1. lanthanum tin oxide (La₁₀Sn₄O₃) (I4/mmm, No. 139): r2SCAN meta-GGA ωp 3.2 eV, root-mean-square Fermi velocity 0.36 ×10⁶ m/s, electronic density of states N(EF) for both spin directions 0.84 per eV per atom, electron-phonon coupling strength 0.69, transport electron-phonon coupling constant 0.73, energy below which phonons contribute 50% of the transport coupling constant λtr 10 meV
2. intermetallic TbHg (Pm-3m, No. 221): r2SCAN meta-GGA ωp 4.6 eV, root-mean-square Fermi velocity 0.53 ×10⁶ m/s, ħω_ln 6.2 meV, ħω̄_2 7.9 meV, electron-phonon coupling constant λ times mean square phonon energy 41 meV², phonon energy at which the cumulative electron-phonon coupling λ(ω) reaches half its total 5.7 meV
3. Sc3PtZn2 (P-3m1): r2SCAN meta-GGA ωp 4.1 eV, root-mean-square Fermi velocity 0.43 ×10⁶ m/s, ħω_ln 10 meV, ħω̄_2 16 meV, electron-phonon coupling constant λ times mean square phonon energy 130 meV², phonon energy at which the cumulative electron-phonon coupling λ(ω) reaches half its total 8.3 meV
4. rhodium copper boride (Rh₂CuB) (Cmcm, No. 63): r2SCAN meta-GGA plasma frequency along the a axis 5.5 eV, Drude plasma frequency along b 3.5 eV, Drude plasma energy ħω_p in the c direction 4.7 eV
5. intermetallic Sc₃Ru₂Pd (P4/mmm, No. 123): r2SCAN meta-GGA plasma frequency along the a axis 4.7 eV, Drude plasma energy ħω_p in the c direction 5.0 eV
6. thorium iridium silicide (ThIrSi₃) (I4mm, No. 107): PBEsol with spin–orbit coupling ωp 3.7 eV, root-mean-square Fermi velocity 0.49 ×10⁶ m/s, electronic density of states N(EF) for both spin directions 0.38 per eV per atom, electron-phonon coupling strength 0.46, transport electron-phonon coupling constant 0.45, energy below which phonons contribute 50% of the transport coupling constant λtr 18 meV
7. scandium rhodium silicide (ScRhSi₂) (Pnma, No. 62): r2SCAN meta-GGA plasma frequency along the a axis 2.3 eV, Drude plasma frequency along b 3.5 eV, Drude plasma energy ħω_p in the c direction 1.3 eV
8. Ti2Si (I4/mcm): r2SCAN meta-GGA plasma frequency along the a axis 2.6 eV, Drude plasma energy ħω_p in the c direction 4.0 eV